Computed values

r2SCAN+rVV10 predicts that a Hf atom (bonded to 3 N and 5 C) of intact adsorbed HfCp(NMe2)3 on bare (111)-oriented rhodium surface (coverage 1.01 × 10¹⁴ cm⁻²) has a length of the Hf–N bond of 2.17 angstrom, a min. Hf-C bond distance of 2.62 angstrom, a maximum bond distance r_max(Hf–C) of 2.65 angstrom and a height along the surface normal, measured from the adsorbate-free slab's topmost heavy atom of 2.7 angstrom.